Simulation summary

compound, space group, case, method, remark, result
Ti-Ni-Zn compound TiNi3Zn2, "P-3m1, trigonal", "Cu(Zn) (site 1 of 3), 1 in every 12 substituted", DFT (r2SCAN), -, N(E) within ~0.4 eV of EF 0.662 states/eV per atom
Mg2Co3O8, C2/m, -, N12, -, N(E) within ~0.4 eV of EF 0.521 states/eV per atom; spin polarisation of the electronic states near the Fermi level -65.33 %; largest local spin magnetic moment μ_spin 0.603 μ_B
vanadium sulfide V3S4, "P63/m, hexagonal", "C(S) (4-fold site), 1 in every 16 substituted", DFT (r2SCAN), -, N(E) within ~0.4 eV of EF 0.519 states/eV per atom
Ti-Al compound TiAl, "Pmma, orthorhombic", "Hf(Ti) (next to 6 Al and 6 Ti), 1 in every 16 substituted", vdW-DF3-opt2, -, N(E) within ~0.4 eV of EF 0.993 states/eV per atom
Ru-Be-Sn compound Ru4BeSn7, "Cm, monoclinic", near configuration, WC, -, N(E) within ~0.4 eV of EF 0.604 states/eV per atom
B2 RuTi, "Pm-3m, cubic", -, AM05, -, N(E) within ~0.4 eV of EF 0.290 states/eV per atom
titanium nickel antimonide Ti5NiSb3, "P63/mcm, hexagonal", "Zr(Ti) (8-fold site), 1 in every 20 substituted", DFT-PBEsol, -, N(E) within ~0.4 eV of EF 0.793 states/eV per atom
La5In3O, Fmmm, "Sn substituting for In (9-fold site), 1 in 12", hybrid DFT (HSE06), -, N(E) within ~0.4 eV of EF 0.650 states/eV per atom
beta-WP2, -, "Au(W), 25% Au substitution", TASK, -, N(E) within ~0.4 eV of EF 0.279 states/eV per atom
La3In5, Cmcm, "Ge substituting for In (site 3 of 3), 1 in 20", hybrid DFT (HSE06), -, N(E) within ~0.4 eV of EF 0.531 states/eV per atom
NiAs-type NbS, P63/mmc, "Cl substituting for S, 1 in 18", DFT-PBEsol, -, N(E) within ~0.4 eV of EF 0.622 states/eV per atom
TaAu5, Amm2, "Hf substituting for Ta, 1 in 6", r2SCAN+SOC, -, N(E) within ~0.4 eV of EF 0.487 states/eV per atom
iron manganese sulfide FeMn2S4, "Cm, monoclinic", -, DFT-PBEsol, "doubtful: the average over energy may be far from the value at the Fermi level itself, and can even change the other way", N(E) within ~0.4 eV of EF 0.709 states/eV per atom
Ti3MoCo2SiGe2, Pm, -, DFT-PBEsol, -, N(E) within ~0.4 eV of EF 0.602 states/eV per atom
vanadium tungsten cobalt germanide V3WCo4Ge4, "Pm, monoclinic", -, BLYP, -, N(E) within ~0.4 eV of EF 0.890 states/eV per atom
titanium tungsten silicide Ti3WSi8, "C222, orthorhombic", -, HSE03+SOC, -, N(E) within ~0.4 eV of EF 0.284 states/eV per atom
scandium iridium antimonide Sc6IrSb2, "P31m, trigonal", "neutral Va(Sb), 27-site supercell", rev-vdW-DF2, -, N(E) within ~0.4 eV of EF 1.161 states/eV per atom
Ir2Rh9Pt, P4/mmm, "neutral H interstitial, 48-atom cell", BEEF-vdW, doubtful: the result may have an error that comes from the set-up or the analysis, N(E) within ~0.4 eV of EF 1.336 states/eV per atom
Sc4Ge2O, "I4/mmm, tetragonal", "Si(Ge), 1 in every 10 substituted", DFT-PBEsol, -, N(E) within ~0.4 eV of EF 0.766 states/eV per atom
6R-TaS2, "R3m, rhombohedral", "Cd(Ta) (site 2 of 2), 1 in every 8 substituted", optB88-vdW, -, N(E) within ~0.4 eV of EF 0.457 states/eV per atom
MoNbSe2Te2, "P-6m2, hexagonal", -, DFT (r2SCAN), -, N(E) within ~0.4 eV of EF 0.604 states/eV per atom
tantalum vanadium tungsten silicide TaV2W2Si10, "I4/mmm, tetragonal", -, HISS, -, N(E) within ~0.4 eV of EF 0.209 states/eV per atom
Sc4Sb2PS, "Cmmm, orthorhombic", -, DFT-PBEsol, -, N(E) within ~0.4 eV of EF 0.320 states/eV per atom; arithmetic mean of the Voigt and Reuss shear moduli 48.65 GPa; Hill-averaged Young's modulus 122.0 GPa; maximum zone-centre vibrational frequency of the computational cell 296.1 1/cm; alloy formation enthalpy from the Cmmm parent compounds Sc4Sb3S and Sc4P3S 91.65 meV atom⁻¹; isotropic Poisson ratio (VRH) 0.254
Hf5IrGa2, Fmmm, "neutral Hf vacancy (6-fold site), 32-atom cell", vdW-DF-cx, -, N(E) within ~0.4 eV of EF 0.929 states/eV per atom